| Compound | Case | Theory | Remark | Result |
|---|---|---|---|---|
| antiparallel bilayer of MoSi2N4 sliding from AbBcBbA BaAcAaB to AbBcBbA CbBaBbC stacking | stacking notation starts at the bottom, capitals mark anions | rev-vdW-DF2 | not checked against measurements; sensitive to the choice of valence shells | interlayer binding energy (in AbBcBbA BaAcAaB stacking) 25.32 meV/Å²; sliding barrier (out of AbBcBbA BaAcAaB stacking) 38.53 meV per unit cell; sliding barrier per area (out of AbBcBbA BaAcAaB stacking) 5.277 meV/Å²; sliding barrier (out of AbBcBbA CbBaBbC stacking) 0.55 meV per unit cell; peak interlayer shear stress (out of AbBcBbA BaAcAaB stacking) 1091 MPa |
| few-layer WSe2 (N = 4) with AbA BaB AbA BaB stacking order | stacking notation starts at the bottom, capitals mark anions | DFT (LDA) | not checked against measurements; the LDA lacks long-range dispersion | interlayer binding energy per van der Waals gap 13.43 meV/Å² |
| bilayer α-In2Se3 (tetrahedral sides facing away from each other) sliding from AbBcA BaCcB to AbBcA CbAaC stacking | stacking notation starts at the bottom, capitals mark anions | optB86b-vdW | not checked against measurements; a layer's own planes slip at some shifts, so it may keep its form only by symmetry; sensitive to the choice of valence shells | interlayer cohesive energy 20.17 meV/Å²; maximum shear stress along the interlayer sliding path 367 MPa |
| a 5-layer stack of MoS2 in AbA CaC BcB CaC AcA stacking | sites lettered from the bottom, anions in capitals | DFT (LDA) | not checked against measurements; the LDA lacks long-range dispersion | interlayer binding energy per van der Waals gap 12.66 meV/Å² |
| monolayer H-MoTe2 on a polar monolayer of α-In2Se3 | 2×2 on √3×√3 cells, rotated by 30°, the polar layer strained to fit, the polar layer's dipole towards H-MoTe2, which lies on its fourfold side | rev-vdW-DF2 | not checked against measurements | interlayer cohesive energy 15.19 meV/Å²; interlayer distance between facing atomic planes 3.560 Å |
| a parallel bilayer of InSe sliding from AbbA BccB to AbbA CaaC stacking | at +2% biaxial strain, sites lettered from the bottom, anions in capitals | DFT (LDA) | not checked against measurements; the LDA lacks long-range dispersion | interlayer cohesive energy 10.86 meV/Å² |
| 1L-HfS2 on polar 1L-Ga2S3 (α-In2Se3 type) | 1×1-on-1×1 heterostructure, misfit strain in the polar layer, its tetrahedral side in contact, its dipole directed toward HfS2 | r2SCAN+rVV10 | not checked against measurements | interlayer cohesive energy 16.61 meV/Å²; interlayer distance between facing atomic planes 3.080 Å; ΔV (vacuum above minus vacuum below) 1.536 V; areal density of electrons transferred from the polar layer to HfS2 0.64 ×10¹² cm⁻² |
| 5-layer stack of BN in Ab Bc Ca Ab Ca stacking | stacking notation starts at the bottom, capitals mark anions | r2SCAN+rVV10 | not checked against measurements | interlayer binding energy per van der Waals gap 21.52 meV/Å² |
| stack of α-In2Se3-type In2S3 (fourfold side down), α-In2Se3-type In2S3 (fourfold side down) and α-In2Se3-type In2S3 (fourfold side up) (bottom to top) in AbBcA BaAcB AcBbA stacking | stacking notation starts at the bottom, capitals mark anions | rev-vdW-DF2 | not checked against measurements; rough, as the gap is nearly or fully closed | interlayer binding energy per van der Waals gap 16.78 meV/Å²; ΔV (top vacuum − bottom vacuum) -1017.4 mV; out-of-plane 2D polarization (positive upward) -9.008 pC/m |
| antiparallel-stacked ZrSe2 bilayer (interlayer sliding, AbC AcB → AbC BaC) | stacking notation starts at the bottom, capitals mark anions | DFT (LDA) | not checked against measurements; rough, as the gap is nearly or fully closed; the LDA lacks long-range dispersion | interlayer cohesive energy 12.41 meV/Å² |
| bilayer of GaSe-type In2SSe (Se-In-In-S from the bottom) on InSe sliding from AbbA BaaB to AbbA CbbC stacking | stacking written from the bottom layer up, anion sites capitalized, lattice mismatch fully accommodated by strain | rev-vdW-DF2 | not checked against measurements; sensitive to the choice of valence shells | interlayer binding energy (in AbbA CbbC stacking) 16.13 meV/Å²; sliding barrier (out of AbbA CbbC stacking) 21.54 meV per unit cell; sliding barrier per area (out of AbbA CbbC stacking) 1.559 meV/Å²; sliding barrier (out of AbbA BaaB stacking) 15.13 meV per unit cell; peak interlayer shear stress (out of AbbA CbbC stacking) 340 MPa |
| 4-layer stack of H-MoTe2 in AbA BcB AbA BcB stacking | stacking notation starts at the bottom, capitals mark anions | DFT (LDA) | not checked against measurements; the LDA lacks long-range dispersion | interlayer binding energy per van der Waals gap 13.61 meV/Å² |
| monolayer GaSe-type AlS on a polar monolayer of CuInP2S6 | √3×√3 on 1×1 cells, rotated by 30°, the polar layer strained to fit, the polar layer's dipole away from GaSe-type AlS, which lies on its side without the Cu | optB86b-vdW | not checked against measurements | interlayer cohesive energy 19.57 meV/Å²; interlayer distance between facing atomic planes 3.170 Å; ΔV (vacuum above minus vacuum below) -0.404 V |
| few-layer WS2 (5 layers, AbA BaB AcA BaB AbA stacking order) | stacking notation starts at the bottom, capitals mark anions | r2SCAN+rVV10 | not checked against measurements | interlayer binding energy per van der Waals gap 22.52 meV/Å²; ΔV (top vacuum − bottom vacuum) 0.0 mV; out-of-plane 2D polarization (positive upward) 0.000 pC/m |
| a parallel bilayer of SnS2 on HfS2 sliding from AbC AbC to AbC BcA stacking | sites lettered from the bottom, anions in capitals, strained to a common lattice | rev-vdW-DF2 | not checked against measurements; sensitive to the choice of valence shells | interlayer binding energy (in AbC AbC stacking) 17.98 meV/Å²; sliding barrier (out of AbC AbC stacking) 23.04 meV per unit cell; sliding barrier per area (out of AbC AbC stacking) 2.003 meV/Å²; sliding barrier (out of AbC BcA stacking) 6.89 meV per unit cell; peak interlayer shear stress (out of AbC AbC stacking) 409 MPa |
| monolayer PtS2 on a polar monolayer of CuInP2S6 | √3×√3 on 1×1 cells, rotated by 30°, the polar layer strained to fit, the polar layer's dipole away from PtS2, which lies on its side without the Cu | optB86b-vdW | not checked against measurements | interlayer cohesive energy 21.08 meV/Å²; interlayer distance between facing atomic planes 2.980 Å; ΔV (vacuum above minus vacuum below) -0.619 V |
| MoSe2 (4 ML, layer sequence AbA BcB CbC AcA) | stacking notation starts at the bottom, capitals mark anions | r2SCAN+rVV10 | not checked against measurements | interlayer binding energy per van der Waals gap 21.84 meV/Å²; ΔV (top vacuum − bottom vacuum) 0.0 mV; out-of-plane 2D polarization (positive upward) 0.000 pC/m |
| antiparallel-stacked PtS2 bilayer (interlayer sliding, AbC AcB → AbC BaC) | biaxially strained by -2%, stacking written from the bottom layer up, anion sites capitalized | DFT (LDA) | not checked against measurements; the LDA lacks long-range dispersion | interlayer cohesive energy 13.60 meV/Å² |
| parallel-aligned van der Waals bilayer of SnSe2 atop GaSe undergoing the AbbA BcA to AbbA CaB sliding transition | stacking written from the bottom layer up, anion sites capitalized, lattice mismatch fully accommodated by strain | rev-vdW-DF2 | not checked against measurements; sensitive to the choice of valence shells | interlayer binding energy (in AbbA BcA stacking) 16.53 meV/Å²; sliding barrier (out of AbbA BcA stacking) 17.98 meV per unit cell; sliding barrier per area (out of AbbA BcA stacking) 1.432 meV/Å²; sliding barrier (out of AbbA CaB stacking) 12.77 meV per unit cell; peak interlayer shear stress (out of AbbA BcA stacking) 298 MPa |
| bilayer of H-MoSTe (Te-Mo-S from the bottom) on WSe2 sliding from AbA BaB to AbA CbC stacking | stacking written from the bottom layer up, anion sites capitalized, lattice mismatch fully accommodated by strain | r2SCAN+rVV10 | not checked against measurements | interlayer E_b (AbA BaB) 22.53 meV/Å²; sliding energy barrier from AbA BaB stacking 33.19 meV per unit cell; activation energy per unit area for sliding away from the AbA BaB registry 3.467 meV/Å²; E_barrier (sliding from AbA CbC) 1.31 meV per unit cell; maximum shear stress along the interlayer sliding path out of AbA BaB 653 MPa |
| parallel bilayer of WSi2N4 on MoSi2N4 sliding from AbBcBbA BcCaCcB to AbBcBbA CaAbAaC stacking | stacking written from the bottom layer up, anion sites capitalized, lattice mismatch fully accommodated by strain | optB86b-vdW | not checked against measurements; sensitive to the choice of valence shells | interlayer binding energy (in AbBcBbA CaAbAaC stacking) 27.01 meV/Å²; sliding barrier (out of AbBcBbA CaAbAaC stacking) 11.72 meV per unit cell; sliding barrier per area (out of AbBcBbA CaAbAaC stacking) 1.603 meV/Å²; sliding barrier (out of AbBcBbA BcCaCcB stacking) 11.67 meV per unit cell; peak interlayer shear stress (out of AbBcBbA CaAbAaC stacking) 478 MPa |
| 3-layer stack of GaSe in AbbA BaaB AbbA stacking | stacking notation starts at the bottom, capitals mark anions | r2SCAN+rVV10 | not checked against measurements | interlayer binding energy per van der Waals gap 14.98 meV/Å²; ΔV (top vacuum − bottom vacuum) 0.0 mV; out-of-plane 2D polarization (positive upward) 0.000 pC/m |
| monolayer BN on a polar monolayer of CuInP2Se6 | √7×√7 on 1×1 cells, rotated by 19°, the polar layer strained to fit, the polar layer's dipole away from BN, which lies on its side without the Cu | r2SCAN+rVV10 | not checked against measurements | interlayer cohesive energy 14.25 meV/Å²; interlayer distance between facing atomic planes 3.470 Å; ΔV (vacuum above minus vacuum below) -0.239 V; areal density of electrons transferred from the polar layer to BN -5.16 ×10¹² cm⁻² |
| antiparallel bilayer of HfS2 on GaS sliding from AbbA BaC to AbbA CbA stacking | stacking written from the bottom layer up, anion sites capitalized, lattice mismatch fully accommodated by strain | rev-vdW-DF2 | not checked against measurements; sensitive to the choice of valence shells | interlayer binding energy (in AbbA CbA stacking) 17.69 meV/Å²; sliding barrier (out of AbbA CbA stacking) 21.86 meV per unit cell; sliding barrier per area (out of AbbA CbA stacking) 1.939 meV/Å²; sliding barrier (out of AbbA BaC stacking) 6.61 meV per unit cell; peak interlayer shear stress (out of AbbA CbA stacking) 411 MPa |
| bilayer of PtSSe (S-Pt-Se from the bottom) on H-MoTe2 sliding from AbA BcA to AbA CaB stacking | stacking written from the bottom layer up, anion sites capitalized, lattice mismatch fully accommodated by strain | rev-vdW-DF2 | not checked against measurements; sensitive to the choice of valence shells | interlayer binding energy (in AbA BcA stacking) 24.22 meV/Å²; sliding barrier (out of AbA BcA stacking) 41.53 meV per unit cell; sliding barrier per area (out of AbA BcA stacking) 3.757 meV/Å²; sliding energy barrier from AbA CaB stacking 17.58 meV per unit cell; peak interlayer shear stress (out of AbA BcA stacking) 852 MPa |
| parallel bilayer of boron phosphide on WS2 sliding from AbA Bc to AbA Ca stacking | stacking written from the bottom layer up, anion sites capitalized, lattice mismatch fully accommodated by strain | DFT (LDA) | not checked against measurements; the LDA lacks long-range dispersion | interlayer binding energy (in AbA Bc stacking) 13.23 meV/Å² |
| monolayer GaS on a polar monolayer of CuInP2S6 | √3×√3 on 1×1 cells, rotated by 30°, the polar layer strained to fit, the polar layer's dipole towards GaS, which lies on its side with the Cu | optB86b-vdW | not checked against measurements | interlayer cohesive energy 20.52 meV/Å²; interlayer distance between facing atomic planes 3.120 Å; ΔV (vacuum above minus vacuum below) 0.487 V |
| 1L-InSe on polar 1L-Al2Te3 (α-In2Se3 type) | 1×1-on-1×1 heterostructure, misfit strain in the polar layer, its tetrahedral side in contact, its dipole directed toward InSe | optB86b-vdW | not checked against measurements; rough, as the gap is nearly or fully closed | interlayer cohesive energy 19.33 meV/Å²; interlayer distance between facing atomic planes 3.220 Å; ΔV (vacuum above minus vacuum below) 0.986 V |
| 1L-WSe2 on polar 1L-In2S3 (α-In2Se3 type) | 2×2 on √3×√3 R30°, polar layer lattice-matched by strain and polarized toward WSe2, contact on its tetrahedral side | r2SCAN+rVV10 | not checked against measurements | interlayer cohesive energy 14.76 meV/Å²; interlayer distance between facing atomic planes 3.460 Å; areal density of electrons transferred from the polar layer to WSe2 -0.60 ×10¹² cm⁻² |
| MoS2/WS2/MoS2 trilayer with AbA BcB AbA stacking (bottom to top) | stacking written from the bottom layer up, anion sites capitalized, lattice mismatch fully accommodated by strain | DFT (LDA) | not checked against measurements; the LDA lacks long-range dispersion | interlayer binding energy per van der Waals gap 12.24 meV/Å² |
| stack of α-In2Se3-type Ga2Se3 (fourfold side down), α-In2Se3-type Ga2Se3 (fourfold side down) and α-In2Se3-type Ga2Se3 (fourfold side up) (bottom to top) in AbBcA BaAcB AcBbA stacking | stacking notation starts at the bottom, capitals mark anions | rev-vdW-DF2 | not checked against measurements; rough, as the gap is nearly or fully closed | interlayer binding energy per van der Waals gap 17.50 meV/Å²; ΔV (top vacuum − bottom vacuum) -810.6 mV; out-of-plane 2D polarization (positive upward) -7.177 pC/m |
| 5-layer stack of GaS in AbbA BccB AbbA BccB AbbA stacking | stacking notation starts at the bottom, capitals mark anions | DFT (LDA) | not checked against measurements; the LDA lacks long-range dispersion | interlayer binding energy per van der Waals gap 8.46 meV/Å² |